At the PET-MAD-S 1.6 (machine-learned potential) level, Cd2Zn3STe4 [R3m] shows an average volume per atom of 29 Å3/atom.
At the GGA-PBEsol level, Ga2NbV2 [P4/mbm] (under uniaxial strain of -1.6% in the [110] direction) shows an average volume per atom of 15 Å3/atom.
At the r²SCAN+rVV10 level, In2Pb2S3Po2 [P-3m1] (under biaxial strain of +1.6% in the (0001) plane) shows an average volume per atom of 29 Å3/atom.
At the rVV10 level, C6H12Se2 [P-1] (at 2 GPa) shows an average volume per atom of 9 Å3/atom.
According to SevenNet-0 (machine-learned potential), TaZrSrBaO6 [I-4m2] has an average volume per atom of 14 Å3/atom.
At the PET-OMat-S (machine-learned potential) level, Mg4Cd2S5Se [P3m1] shows an average volume per atom of 25 Å3/atom.
According to GGA-PBEsol, Ba2Sr2SiGe [Imma] has an average volume per atom of 35 Å3/atom.
According to GGA-PBEsol, Ba2GaO3Br [P4/nmm] has an average volume per atom of 18 Å3/atom.
According to PET-MAD-S 1.6+D3(BJ) (machine-learned potential), K2Fr4ICl5 [P-3m1] (remark: doubtful: it relaxed to a cell whose proportions differ from the given one's by over 8%) has an average volume per atom of 41 Å3/atom.
According to CHGNet 0.3.0+D3(BJ) (machine-learned potential), CS2 [Pbcn] (at a pressure of 1 GPa) has an average volume per atom of 24 Å3/atom.
At the MACE-MPA-0 (machine-learned potential) level, PbCu2O3 [Pmmn] (remark: doubtful: it relaxed to a cell whose proportions differ from the given one's by over 8%) shows an average volume per atom of 16 Å3/atom.
At the GGA-PBEsol level, Zn2Hg2CdSe5 [R3m] (12% unlike-species pairs, R3m ordering) shows an average volume per atom of 26 Å3/atom.